Task: estimate the r2SCAN+rVV10 result for TaB2 (0001) (P6/mmm) on Fe3Si (111) (Fm-3m).
Answer: interfacial work of separation 4.92 J/m^2, shortest nearest-neighbour distance across the interface 2.45 Å and Φ(TaB2) − Φ(Fe3Si) 0.07 eV

Q: What does r2SCAN+rVV10 give for SrTa2O6 (001) (Pnma) on Sb2S3 (100) (Pnma)?
A: The interfacial work of separation is 0.65 J/m^2, the shortest nearest-neighbour distance across the interface is 2.32 Å and the interface dipole (ID) is -0.14 eV.

Q: What does r2SCAN+rVV10 give for MgSiN2 (100) covered by Mo (110) (remark: this method failed its lab check)?
A: The interfacial work of separation is 2.54 J/m^2, the work of adhesion (capped at twice the metal surface energy) is 2.54 J/m^2 and the angle of contact is 104 deg.

Task: estimate the r2SCAN+rVV10 with HSE06 band edges result for Fm-3m Co(111) on P-4m2 HgCdTe2(100) [zincblende (110)] (remark: this method failed a lab check: a barrier's change between two metals on one substrate).
Answer: Schottky barrier height for electrons -0.46 eV and Schottky barrier height for holes 0.89 eV

Q: What does r2SCAN give for V3B2 on diamond(001)?
A: The interfacial energy σ is 3.88 J/m^2.

Task: estimate the r2SCAN+rVV10 with HSE06 band edges result for Ir(001) on AlF3(10−10) (rhombohedral trifluoride structure).
Answer: Schottky barrier height for electrons 3.38 eV

Q: What does r2SCAN give for a crystalline NbTaC2/a-ZrO2 stack, interfacial oxygen 7 nm⁻² (remark: a learned potential made the glass)?
A: The Φm of the separated electrode is 5.491 eV.

Task: estimate the r2SCAN+rVV10 result for LaAlO3 (10−10) covered by Cu3Au (111) (remark: this method failed a lab check: a work of adhesion's change between two substrates).
Answer: interfacial work of separation 0.90 J/m^2, work of adhesion (capped at twice the metal surface energy) 0.90 J/m^2 and angle of contact 117 deg